Calculated properties

We ran HSE06 on MgBe2Ta6O11 (P-3m1) and found that its computed band gap E_g is 1.29 eV.
When TlTmS2 (R-3m, #166) is calculated with HSE06 (remark: 4f levels left out), the computed band gap E_g is 1.86 eV.